Computed values

formula; space group; case; functional; remark; result
Hf2 S3 Te1; C2/m, No. 12; freestanding sheet, layer count 4; HISS+SOC; doubtful: this k-mesh is coarse for a metal; ionization potential 5.54 eV
Br6 Cr1 Li1 Rb2; P3̄m1, No. 164; Na dopant on a Rb site, 1 out of 6; r2SCAN; -; "calculated widest gap near the Fermi level 2.141 eV; calculated gap between filled and empty levels 2.141 eV"
Se2 V1; R3m, No. 160; freestanding sheet, layer count 3; r²SCAN+rVV10; doubtful; electron affinity 5.27 eV
Au1 In1 Sn1; F4̄3m, No. 216; -; PBEsol; without LO-TO splitting; top optical phonon 115 cm⁻¹
O4 Sc2 Sr1; Cmcm, No. 63; -; PBEsol; -; "calculated widest gap near the Fermi level 2.732 eV; calculated gap between filled and empty levels 2.732 eV"
Fe5 Rh1; -; slab cut parallel to the (100) plane, ≈13 Å thick, Fe → Ni substitution at the outermost Fe sites; HSE06; -; calculated band gap 0.00 eV
Mo7 W5; C2/m, No. 12; Mn dopant on a W site (next to 6 Mo and 2 W), 1 out of 15; HSE06; doubtful; net spin moment of the cell 3.361 μB
La5 Sb1 Si2; Fmmm, No. 69; Ga dopant on a Si site, 1 out of 8; PBEsol; -; density of states within about 0.4 eV of the Fermi level 1.184 states/eV per atom